Simulation summary

1. ordered Ag3In0.5Al0.5 (R-3, no. 148): HSE electronic density of states near the Fermi level (within about 0.2 eV) 0.208 states/eV per atom
2. BaCu2Sb2(100) surface (P4/nmm, no. 129), film thickness 9.3 Å: r²SCAN electronic density of states near the Fermi level (within about 0.2 eV) 0.423 states/eV per atom